Simulation summary

| formula | symmetry | method | Debye temperature derived from elastic moduli [K] |
|---|---|---|---|
| Si3CSn2 | Cm | GGA-PBEsol | 406.3 |
| MgAlGaO4 | Imma | SG4 | 689.1 |
| Sc4HfN5 | Immm | GGA-PBEsol | 774.4 |
| Ti2Ir2SiGe | P-6m2 | HSE06 | 395.6 |